At the LDA level, ordered InGa0.5Al0.5O3 in Cm, no. 8 shows a ΔEf of -2.14 eV per atom.
According to GGA-PBEsol, Y2PbTiO6 in R32, no. 155 has a ΔEf of -2.72 eV per atom.
According to SevenNet-l3i5 (machine-learned potential), Ca2RuO4 in I4/mmm has a ΔEf of -2.06 eV per atom.
At the PBE+U level, Ni2AsP2O10 in P21/m shows a ΔEf of -1.96 eV per atom.
According to SevenNet-l3i5 (machine-learned potential), Ga3Al3P4As2 in Pmm2, no. 25 has a ΔEf of -0.50 eV per atom.
At the MACE-MPA-0+D3(BJ) (machine-learned potential) level, ordered MoS1.5Se0.5 in Pmc21, no. 26 shows a ΔEf of -0.91 eV per atom.
According to revPBE, ordered ZnIn0.5Al1.5O4 in Cm, no. 8 (remark: doubtful: it includes the strain energy of another functional's geometry) has a ΔEf of -2.13 eV per atom.
At the GGA-PBEsol level, BaTi2SnO6 in Fm-3m shows a ΔEf of -2.76 eV per atom.
At the PET-OMat-S (machine-learned potential) level, a sheet of Bi2Sb2STe5 shows a ΔEf of -0.19 eV per atom.
At the PBE+rVV10L level, WGe2 (tungsten digermanide) in I4/mmm, no. 139 (remark: doubtful: it includes the strain energy of another functional's geometry) shows a ΔEf of 0.04 eV per atom.
According to r²SCAN, Ca2CoAg in P4/mmm, no. 123 (remark: doubtful: it includes the strain energy of another functional's geometry) has a ΔEf of 0.12 eV per atom.
At the GGA-PBEsol level, ordered Si0.5Ge0.5ZrO4 in Pmm2, no. 25 shows a ΔEf of -2.57 eV per atom.